Simulation summary

Crystal; System; Theory; Remark; Result
clean Ru(0001); "TiCl4 adsorbed on a full inhibitor layer of butanethiol (bound by BuSH → C4H9S* + ½ H2; 5.7 per nm²), slab cell with a surface area of 1.57 nm²"; transition-state theory on rev-vdW-DF2//r2SCAN+rVV10; "not checked against measurements; with estimated vibrations"; "Arrhenius desorption activation energy of the intact molecule at 250 °C 0.48 eV; log10 k_des (k_des in s⁻¹) for desorption of the intact molecule at 150 °C 10.5; log10 k_des (k_des in s⁻¹) for desorption of the intact molecule at 250 °C 11.6; log10 k_des (k_des in s⁻¹) for desorption of the intact molecule at 350 °C 12.3"
N(CH3)2 on the Ni/Si-terminated (111) surface of NiSi; -; r2SCAN+rVV10//rev-vdW-DF2; the same calculation in rev-vdW-DF2 missed its lab check; formation energy E_f with respect to gaseous CH4, NH3 and H2 0.75 eV